Simulation summary

compound & space group & functional & mean atomic volume [Å3/atom] \\
\hline
HfWN2 & C2/m & AM05 & 10.7 \\